DFT results

At the r²SCAN on HSE06 geometries level, an Os dopant on an Al site (OsAl) in AlN (aluminium nitride) (charge -1, spin 1, about C3v symmetry, nucleus: Al with 4 N at 1.87 to 1.93 Å, 3.27 Å from the atom with the most spin, mean of 3 alike) (remark: the isotropic part lacks core polarization) shows an isotropic component of the aluminum-27 hyperfine interaction of 6.06 MHz and a ²⁷Al anisotropic hyperfine constant b (A∥ = a + 2b) of 0.48 MHz.
According to PBEsol on HSE06 geometries, Ca on Al's site in α-Al2O3 (R-3c) (charge +1, spin 1, about C1 symmetry, nucleus: Al with 6 O at 1.80 to 2.12 Å, 2.12 Å from the atom with the most spin) (remark: the isotropic part lacks core polarization) has an isotropic component of the aluminum-27 hyperfine interaction of -7.35 MHz and a ²⁷Al anisotropic hyperfine constant b (A∥ = a + 2b) of 0.10 MHz.